Computed values

a freestanding (101)-oriented ZrO<sub>2</sub> thin film 8 cation layers thick, cut from the ferroelectric orthorhombic Pca2_1 phase (polar c axis, 1 O replaced by N on the positive surface and as many H⁺ adsorbed on the negative surface per 37 Å² cell) was studied in LDA on r2SCAN+rVV10 geometries (remark: not checked against measurements), where its surface energy σ (mean of both faces, relative to the crystal and free NH3 and H2O at 0 K) equals 1.98 J m-2, its ΔE vs. bulk m-phase (P21/c) and free NH<sub>3</sub> and H<sub>2</sub>O at 0 K equals 613.7 meV per cation, its energy of the uncleaved crystal above the bulk monoclinic phase (space group P21/c) equals 40.1 meV per cation and its reaction energy per pair of surface charges added to the bare film, consuming NH<sub>3</sub> and releasing H<sub>2</sub>O (negative = favorable) equals -0.186 eV.

Si–Si bond oxidation in SiH(SiH<sub>3</sub>)<sub>2</sub>-SiH<sub>3</sub> (Si cluster model) by aqueous HO<sub>2</sub>⁻ (extra explicit H2O: 3, etchant: 1 mol/L, reaction type: multistep oxidation) was studied in PBE0-D3(BJ)/SMD//B3LYP-D4 (remark: this method missed its lab check), where its overall free-energy barrier ΔG‡ (25 °C, largest climb from the reactants or any earlier minimum) equals 37.0 kJ/mol and its common logarithm of the transition-state theory (TST) rate per bond per second in 1 molar etchant at 25 °C equals 6.3.

an unsupported 6-cation-layer Hf<sub>0.5</sub>Zr<sub>0.5</sub>O<sub>2</sub> (-111) slab cleaved from the monoclinic P21/c phase (Hf and Zr in alternate planes, bare, doped with 1 Ti for Hf per 44 Å² cell, dopants in the outermost cation layer) was studied in one-shot HSE06 on r2SCAN+rVV10 orbitals and geometries (remark: not checked against measurements), where its energy to dissolve rutile TiO<sub>2</sub> in the host and precipitate monoclinic HfO<sub>2</sub> equals 0.114 eV per Ti.

Within rev-vdW-DF2//r2SCAN+rVV10, initially clean monoclinic HfO<sub>2</sub>(-111) with 10.7 HCl per nm² adsorbed (periodic surface cell, 1.31 nm² in area) (remark: a rebuilt layer, which a real surface needn't reach) is found to have a change in vacuum level on surface modification, aligned to the potential in the slab interior of 1.86 eV.